First-principles data

tetragonal barium tungstate by PBE0 → computed min. direct gap 7.24 eV, mass density 6.30 g/cc, signed distance to the hull of all other phases (positive above) -112 meV atom⁻¹; vs measured: density = 6.35 g/cm³ (tetragonal)
alpha-magnesium hydride (P4_2/mnm) by r2SCANh → computed min. direct gap 5.94 eV, mass density 1.46 g/cc, signed distance to the hull of all other phases (positive above) -274 meV atom⁻¹; vs measured: density = 1.45 g/cm³ (tetragonal, 298 K)
Rb3KO2 (R3m) by HSE06 → computed min. direct gap 2.99 eV, mass density 3.64 g/cc, signed distance to the hull of all other phases (positive above) 6 meV atom⁻¹
ordered K0.5Na0.5BF4 (R32) by HSE06 → computed min. direct gap 10.10 eV, mass density 2.35 g/cc, signed distance to the hull of all other phases (positive above) 8 meV atom⁻¹
CsBi2BS5 (P21/m) by HSE06 → computed min. direct gap 2.08 eV
SiOS (Pm) by HSE06 → computed min. direct gap 4.57 eV
CsIrSe2 (R3m) by PBE → computed min. direct gap 1.18 eV
Ca4CoO5 (R-3m) by r2SCAN+U → computed min. direct gap 3.31 eV
vanadium phosphorus trisulfide (R-3) by r2SCAN+rVV10 → computed min. direct gap 1.97 eV
CaGaSiH (P-3m1) by HSE06 → computed min. direct gap 1.29 eV
galena (lead sulfide) (Fm-3m) by r2SCANh → computed min. direct gap 1.02 eV, mass density 7.47 g/cc; vs measured: smallest direct gap = 0.41 eV (rocksalt, 300 K), density = 7.5 g/cm³ (cubic)
NaLiCrO4 (Cmcm) by PBE → computed min. direct gap 2.69 eV